{"formula": "bare amorphous Al2O3", "case": "surface Al atom (bonded to 3 O, and to Cl of the adsorbate; 0.2 Å below the adsorbate-free surface's top heavy atom) beside reacted HfCl4 (split into Cl3Hf (on Al and O) and Cl (on Al)), coverage 0.90 per nm²", "xc": "r²SCAN ΔSCF on r²SCAN+rVV10 geometries", "remark": "its lab check passed, but had no case like this; one small patch, and a learned potential made the glass; other products may be lower", "Al 2p3/2 CLS relative to the substrate component [eV]": 0.54, "initial-state contribution to the Al 2p3/2 core-level shift relative to the substrate peak [eV]": 0.41, "screening component of the substrate-referenced aluminum 2p3/2 binding-energy shift [eV]": 0.13}